r2SCAN meta-GGA predicts that a Si dangling bond (backed by three Si) with B in place of the Si near the interface of nitrided SiO2 on Si(001) (distance from interface 1 into the Si: 1.4 Å) (remark: one site in one model; shallow levels aren't counted) has an energetically favored charge state with EF at the VBM of silicon of 0.00 e and an equilibrium defect charge for the Fermi level at EC of Si of -1 e.
HSE06 hybrid DFT gives a vacant O site near the interface of the Hf0.5Zr0.5O2/SiO2 stack on the (001) face of Si (lower Si(001)/a-SiO2 interface (interface 4), 2.6 Å into the a-SiO2, site bonded to 2 Si) (remark: one site in one model; shallow levels aren't counted; includes a wider rearrangement of the stack) an energetically favored charge state with EF at the VBM of silicon of 2 e and an equilibrium defect charge for the Fermi level at EC of Si of 0.00 e.
r2SCAN meta-GGA predicts that Ge on Si's site near the interface of HfO2/SiO2 on Si(001) (1.2 Å into the amorphous SiO2 from interface 2, the first interface of SiO2 with HfO2, at a site bonded to 4 O) (remark: one site in one model; shallow levels aren't counted; includes a wider rearrangement of the stack) has an energetically favored charge state with EF at the VBM of silicon of 0.00 e and an equilibrium defect charge for the Fermi level at EC of Si of -2 e.
HISS gives a silicon vacancy (V_Si) in the vicinity of the Si(001)-Si4O5N2 interface (Δz = 2.1 Å into Si from interface 1, site with coordination 4 (all Si)) (remark: one site in one model; shallow levels aren't counted; a nearby site is lower; a lower state of another sort isn't counted; a broken-symmetry spin state) an energetically favored charge state with EF at the VBM of silicon of 1 e and an equilibrium defect charge for the Fermi level at EC of Si of -1 e.